Simulation summary

r2SCAN gives N2 Sc1 Y1 in C2/m a formation enthalpy of -2.02 eV atom⁻¹.
PBE predicts that a (110) slab of ordered Ge0.5Si0.5O2 in C222_1 (thickness t = 15.2 Å) has an electron affinity of 4.13 eV.
PBEsol gives a (001) slab of B20 manganese monosilicide (thickness t = 9.0 Å) a density of states N(E) averaged over approximately EF ± 0.2 eV of 0.567 states/eV per atom, a spin polarisation in the vicinity of the Fermi level of -35.52 % and a largest single-site spin moment (m_max) of 2.565 Bohr magnetons.
PBEsol predicts that ordered Sn0.75Ge0.25Te0.25Se0.75 in Cm has an average volume per atom of 26.8 Å³ per atom.
r2SCAN predicts that O6 S1 Se1 Sn4 in R3m has an electron effective mass of 0.29 m₀.
PBEsol gives S_I in a sheet of cadmium iodide (doped with 12.5% sulfur, biaxially strained in-plane by +1%) a distance between the outermost atomic planes of 3.441 angstrom, a ⟨d⟩ from the doped site to its 3 NNs of 2.587 angstrom and a relative change in area per atom of 0.000 %.
PBEsol gives TiMoSi2 in P-6m2 an incompressibility of 174 GPa.
PBEsol gives ordered Zn0.5Cd0.5In2Se4 in C2 (remark: doubtful) a hole effective mass mh* harmonically averaged over directions of 0.249 m₀.